Task: estimate the GGA-PBEsol result for HfZrAg₁₀ (No. 139).
Answer: near-Fermi-level density of states (DOS, window half-width ≈ 0.4 eV) 0.497 states/eV per atom, modulus of rigidity (Hill average) 31.72 GPa, isotropic Young's modulus in the Voigt–Reuss–Hill (VRH) scheme 87.23 GPa, highest zone-center phonon frequency of the computed cell 206.7 cm^-1, mixing energy relative to ZrAg₅ and HfAg₅ in the P4/mmm structure 0.183 meV atom⁻¹ and Poisson's ratio (Voigt–Reuss–Hill average) 0.375

Q: What does optB86b-vdW give for La₂Au₂Zn₄InGa (No. 21)?
A: The near-Fermi-level density of states (DOS, window half-width ≈ 0.4 eV) is 0.625 states/eV per atom.

Task: estimate the r²SCAN result for Y₆P₃TeS₂ (No. 12) (sheared by +2.25% between the [100] and [010] axes).
Answer: near-Fermi-level density of states (DOS, window half-width ≈ 0.4 eV) 0.328 states/eV per atom, strain energy 2.185 meV atom⁻¹ and shear stress 1.326 GPa

Q: What does r²SCAN give for paramontroseite VO₂ ((001) plane strained biaxially by -1%)?
A: The near-Fermi-level density of states (DOS, window half-width ≈ 0.4 eV) is 0.393 states/eV per atom, the near-E_F spin polarization is 99.91 %, the largest on-site spin moment is 0.910 μ_B, the strain energy is 1.295 meV atom⁻¹ and the mean biaxial stress (tension positive) is -2.078 GPa.

Task: estimate the v2-sregTM result for PtNiAgAl₃ (No. 99).
Answer: near-Fermi-level density of states (DOS, window half-width ≈ 0.4 eV) 0.319 states/eV per atom

Q: What does vdW-DF give for Hf3Nb5Ru4 (I4/mmm)?
A: The near-Fermi-level density of states (DOS, window half-width ≈ 0.4 eV) is 0.830 states/eV per atom.

Q: What does r²SCAN give for VAu (P4/mmm)?
A: The near-Fermi-level density of states (DOS, window half-width ≈ 0.4 eV) is 1.149 states/eV per atom and the highest zone-center phonon frequency of the computed cell is 230.6 cm^-1.

Q: What does GGA-PBEsol give for Hf₃Ti₃MoW₂Cu₃ (No. 44)?
A: The near-Fermi-level density of states (DOS, window half-width ≈ 0.4 eV) is 0.733 states/eV per atom, the modulus of rigidity (Hill average) is 64.22 GPa, the isotropic Young's modulus in the Voigt–Reuss–Hill (VRH) scheme is 170.8 GPa, the highest zone-center phonon frequency of the computed cell is 251.3 cm^-1, the mixing energy relative to HfTiMoCu and HfTiWCu in the F4̄3m structure is -0.926 meV atom⁻¹ and the Poisson's ratio (Voigt–Reuss–Hill average) is 0.330.